Calculated properties

Compound  Space group  System  Functional  Remark  Result
scandium-doped HfO2, monoclinic P21/c polymorph, 12.5% cation-site substitution, 3.12% of O sites vacant as compensation  -  lattice-matched to the polar phase's (111) plane under +2% biaxial strain, own minimum-energy orientation, cation disorder from a single Hf28Sc4O62 SQS  HSE06 on r2SCAN+rVV10 geometries  not checked against measurements  energy of the highest filled state with respect to the polar Pca2_1 film's, with the anions as the alignment reference -0.20 eV; anion-aligned conduction band edge, with the polar Pca21 film's conduction band edge as zero -0.22 eV
S adatom on W(100)  -  S coverage 1.2 atoms/nm², lowest-energy site  rev-vdW-DF2  -  Δz of S from the topmost clean-surface atoms (positive outward) 1.44 Å; distance between S and the closest W atom 2.52 Å; Bader charge on S -0.92 e
reaction MoH2Cp2(g) + 3 SiH2I2(g) → MoSi2(s) + SiI2(g) + 5 C2H2(g) + 2 H2(g) + 4 HI(g)  -  -  ωB97M-V with measured sublimation enthalpies and rev-vdW-DF2's formation energy of the solid  this method missed its lab check  ΔH(298 K) of reaction 11.38 eV
monoclinic HfO2  P21/c, no. 14  S_O-Sc_Hf associate, charge 0, spin 1/2, on the O site with 3 Hf at a mean 2.08 Å, about C1 symmetry, nucleus: O with 3 Hf at 2.07 to 2.13 Å, 2.62 Å from the atom with the most spin  PBEsol on HSE06 geometries  this charge is never the stable one  ¹⁷O isotropic hyperfine coupling constant -3.94 MHz; anisotropic ¹⁷O hyperfine coupling constant b (A∥ = a + 2b) -4.61 MHz; ¹⁷O quadrupolar coupling constant C_Q -1.12 MHz; N↑ − N↓ in the atom's Voronoi cell 0.029 electrons
amorphous In2O3  -  O atom (bonded to 3 In; 3.07 Å from the defect) at an O vacancy (charge +2; the missing O was bonded to 3 In; nearest metals In at 2.3 Å, In at 2.4 Å, In at 3.3 Å, In at 3.4 Å and In at 4.0 Å)  DFT-r2SCAN  not checked against measurements; a learned potential made the glass; includes a lasting rearrangement of the glass; without the cell's charged background, about 0.2 eV higher per unit of positive charge; with the core hole its sign may differ  initial-state contribution to the O 1s binding energy shift from the average over O atoms in the defect-free film 0.09 eV; initial-state chemical shift of the O 1s XPS binding energy from the same atom's defect-free value 0.18 eV
m-ZrO2  -  La_Zr-Ta_Zr associate, charge +1, spin 1/2, about C1 symmetry, nucleus: Zr with 7 O at 2.01 to 2.71 Å, 2.71 Å from the atom with the most spin  r2SCAN on HSE06 geometries  hardly checked against measurements for such a metal; a lower, rearranged state exists; the isotropic part lacks core polarization; in a test radical the isotropic part was over 25% off the all-electron value  ⁹¹Zr anisotropic hyperfine coupling constant b (A∥ = a + 2b) 0.43 MHz
amorphous InGaZnO_x (In/Ga/Zn molar ratio 5/1/6)  -  O atom (bonded to 2 In and 1 Ga; 3.74 Å from the defect) at an O vacancy holding one H (charge -1; as H on metal; the missing O was bonded to 4 In; nearest metals In at 1.5 Å, In at 2.1 Å, In at 2.2 Å, In at 2.5 Å and Zn at 3.7 Å)  LAK on r2SCAN geometries  such values missed their lab check; a learned potential made the glass; it may ionize in a larger cell; metals trap two of the electrons, and in HSE06 such forms are almost never as stable as charge +1  ¹⁷O quadrupolar coupling constant C_Q 3.91 MHz
alpha-Al2O3  R-3c  vanadium (V, which isn't a vacancy) on Al's site, charge -1, spin 3/2, about C3 symmetry, nucleus: Al with 6 O at 1.80 to 2.00 Å, 3.23 Å from the atom with the most spin, mean of 3 alike  r2SCAN on HSE06 geometries  -  quadrupole coupling constant C_Q(²⁷Al) -4.25 MHz; N↑ − N↓ in the atom's Voronoi cell 0.003 electrons
Nb1 P1  I41md, no. 109  freestanding (112) thin film (t = 0.66 nm), 6 atomic layers thick, inequivalent surfaces, Nb-terminated top covered by an ordered hydrogen overlayer at 3.4 atoms nm⁻²  RPBE on rescaled r2SCAN geometries  not checked against measurements  adsorption energy per H atom relative to ½ H2 (negative = bound, no ZPE) -0.76 eV
H-passivated Ge(111) surface with one H bonded to each top-layer Ge  -  band of the antisymmetric N-C stretch of CH3 bonded to N (3 modes per cell) at the reacting site after the step Ge-H* + Hf(NMe2)4 → Ge-Hf(NMe2)3* + HNMe2, 1.2 nm² per periodic cell  rev-vdW-DF2  the product may have lower forms  avg. bond length (stretching bonds) 1.454 Å
beta-Ga2O3  -  Ge_Ga-Zn_Ga associate, charge +1, spin 1/2, on the Ga site with 4 O at a mean 1.84 Å and the Ga site with 4 O at a mean 1.84 Å, about C1 symmetry, nucleus: Ga with 4 O at 1.82 to 1.87 Å, 3.23 Å from the atom with the most spin  r2SCAN on HSE06 geometries  the sign means little, as η is near 1  ⁶⁹Ga quadrupolar coupling constant C_Q 18.7 MHz
wurtzite-type Al0.67Sc0.33N(0001) capacitor with Ti-terminated TiN(111) electrodes at zero bias  -  8 cation planes thick, ordered alloy with zigzag chains of the rarer cation, rock-salt TiN strained to fit the film, abrupt single-domain model, with W in place of the metal of the electrode's first plane at its top interface, polarized toward the top interface, at the interface that the polarization points away from  r2SCAN+rVV10  not checked against measurements; the electrode is strained by up to 5.6%; an electrode reconstructed  2D density of N(film)···Ti(electrode) close contacts 25.3 per nm²; min. contact length (film N to electrode Ti) 2.23 Å; average length of interfacial contacts between N atoms of the film and Ti atoms of the electrode 2.29 Å; 2D density of Al(film)···Ti(electrode) close contacts 14.5 per nm²; min. contact length (film Al to electrode Ti) 2.61 Å; average length of interfacial contacts between Al atoms of the film and Ti atoms of the electrode 2.86 Å
self-supporting (101)-cut sheet of tetragonal anatase (I41/amd) TiO2 made up of 6 layers of cations  -  p(2×1), clean surfaces, 1 Si on Ti sites per 39 Å², dopants in the central layers  PBEsol on r2SCAN+rVV10 geometries  not checked against measurements  solution energy (taking up α-cristobalite and giving off rutile TiO2) 0.738 eV per Si; absolute value of the change in the vacuum potential jump on dopant incorporation 0.03 eV
Co(EtCp)2 adsorbed on Si-terminated CoSi2(111) precovered with 16.1 Si per nm²  -  1.49 nm² cell  RPBE//rev-vdW-DF2  the same calculation in rev-vdW-DF2 missed its lab check on clean surfaces  E_ads (negative if bound) -0.39 eV
amorphous Ga-Zn-O with Ga:Zn = 2:1  -  O atom (neighbours Ga at 1.85 Å (which has 4 O), Ga at 1.88 Å (4 O), Zn at 1.97 Å (4 O)), defect-free melt-quenched model 8, after rearrangement to a lower-energy configuration, 1 eV broadening, energies calibrated against the measured peak of ZnO  r2SCAN with a full core hole  such values missed their lab check; a learned potential made the glass  O K-edge absorption threshold (taken at a cross-section of 0.25 Mb) 532.88 eV; centre of gravity of the oxygen K-edge X-ray absorption spectrum over 528–548 eV 538.63 eV; O K-edge NEXAFS peak position (1st of 2) 534.1 eV; photon energy of O K-edge absorption peak 2 of 2 545.1 eV
AlN(10-10) surface with one NH2 bonded to each topmost Al atom and one H to each topmost N atom  -  reaction N-H* + AlH3(NMe3) → N-AlH2(NMe3)* + H2 (first ligand exchange), A_cell = 0.93 nm²  rev-vdW-DF2//r2SCAN+rVV10  r2SCAN+rVV10 missed its lab check on barriers; a higher saddle may lie on the way; a lower path may exist  activation energy E_a measured from the adsorbed state 1.00 eV; transition-state energy relative to the separated reactants 0.11 eV
amorphous InGaZnO_x (In/Ga/Zn molar ratio 2/3/1)  -  Ga atom (bonded to 4 O; 2.32 Å from the defect) at an O vacancy (charge +2; the missing O was bonded to 1 In and 2 Ga; nearest metals In at 2.0 Å, Ga at 2.3 Å, Ga at 2.5 Å, Ga at 3.5 Å and Ga at 3.7 Å)  HSE06 on r2SCAN geometries  such values missed their lab check; a learned potential made the glass; includes a lasting rearrangement of the glass  gallium-71 quadrupolar coupling C_Q 25.4 MHz
lone Nb ad-atom on Ta(100)  -  -  transition-state theory on RPBE with r2SCAN+rVV10's prefactor  the same calculation in r2SCAN+rVV10 missed its lab check on barriers  rate constant k_hop(25 °C) per path, easiest direction 0.028 s⁻¹; rate constant k_hop(100 °C) per path, easiest direction 18 s⁻¹; rate constant k_hop(250 °C) per path, easiest direction 29000 s⁻¹; rate constant k_hop(400 °C) per path, easiest direction 1.7e+06 s⁻¹
amorphous In-Ga-Zn oxide (In:Ga:Zn = 1:4:1)  -  Ga atom (bonded to 5 O; 3.58 Å from the defect) at interstitial H (charge +1; as a hydroxyl; nearest metals Zn at 2.4 Å, Ga at 2.6 Å, In at 2.7 Å, Ga at 2.9 Å and Ga at 3.3 Å)  LAK on r2SCAN geometries  such values missed their lab check; a learned potential made the glass; the sign means little, as η is near 1  gallium-71 quadrupolar coupling C_Q -18.7 MHz
α-quartz SiO2(0001) with 9.7 geminal silanols per nm²  -  etch step (*O)2Si(OH)2 + HF(g) + NH3(g) → (*O)2SiF(OH) + H2O(g) + NH3(g) (HF replacing OH, with NH3 as the proton's relay), 1.44 nm² cell  r2SCAN+rVV10  the saddle covers only a later part of the step; the saddle may be that of another motion  zero-point correction to the activation barrier from the adsorbed state -0.03 eV; zero-point energy correction to the transition-state energy, relative to the separated reactants 0.20 eV
a 3-atom Zn cluster on Ir(111)  -  lowest flat-lying form  r2SCAN+rVV10  -  min. d(Zn–Zn), intracluster 2.63 Å; nearest-neighbour distance to surface Ir 2.56 Å; net atomic charge summed over the cluster, Bader method 1.05 e; net spin magnetization of the cluster by Hirshfeld partitioning 0.0 μ_B; adhesion energy relative to the free cluster frozen in its supported geometry (positive = bound) 6.15 eV
the reaction Hf(CH3O)(MeCp)2(CH3)* + H* → Hf(CH3O)(MeCp)2* + CH4* on Hf/N-terminated HfN(100)  -  -  rev-vdW-DF2  the barrier may be far too high, as the path may not begin at the reactant's lowest pose  Hf-C bond length in the transition state (breaking bond) 3.75 Å; forming C-H bond distance at the TS 1.51 Å; magnitude of the imaginary vibrational wavenumber at the saddle point, slab kept rigid 751 cm⁻¹; Q_ads^TS (Bader, net) -0.48 e; ZPVE correction to the forward barrier height 0.10 eV
beta-Si3N4  -  Zn_Si, neutral charge state, spin moment 2 μ_B, defect density 1×10²⁰ cm⁻³  HSE06 (partly with r2SCAN force constants) + T-matrix and Boltzmann transport  the same calculation in r2SCAN missed its lab check; leaves out scattering by the defect's spin or reorientation; this method makes the pure crystal's conductivity far too high; the force constants are rough  mode-averaged phonon-defect scattering rate at ν = 2 THz 3.6 ns⁻¹; mode-averaged phonon-defect scattering rate at ν = 3 THz 77 ns⁻¹; mode-averaged phonon-defect scattering rate at ν = 4 THz 310 ns⁻¹; mode-averaged phonon-defect scattering rate at ν = 6 THz 210 ns⁻¹; mode-averaged phonon-defect scattering rate at ν = 8 THz 200 ns⁻¹; mode-averaged phonon-defect scattering rate at ν = 12 THz 170 ns⁻¹
amorphous InGaZnO_x (In/Ga/Zn molar ratio 10/1/1)  -  O atom (bonded to 4 In; 3.07 Å from the defect) at an O vacancy holding one H (charge +1; as H on metal; the missing O was bonded to 3 In and 1 Ga; nearest metals Ga at 1.9 Å, In at 2.3 Å, In at 2.5 Å, In at 2.8 Å and In at 3.5 Å)  HSE06 on r2SCAN geometries  such values missed their lab check; a learned potential made the glass  ¹⁷O quadrupolar coupling constant C_Q 1.89 MHz